Computed values

| Formula | Symmetry | Case | Functional | Inclination to the c axis of the motion of the hydrogen atom in the defect [°] |
|---|---|---|---|---|
| α-quartz SiO2 | P3221 | vacancy of O next to interstitial H, charge -1, C1 symmetry, local vibrational mode: the 2nd highest of 2, in a phonon gap | r²SCAN | 30 |